| Compound | Space group | Functional | Result |
|---|---|---|---|
| tetragonal C3Si | #115 | PET-OMAD-S (machine-learned potential) | bulk modulus 271 GPa |
| trigonal CoNiGe | #156 | DFT (PBEsol) | density of states within about 0.2 eV of the Fermi energy 0.780 states/eV per atom; spin polarization near E_F -10.23 %; maximum site-projected spin moment 0.159 μ_B |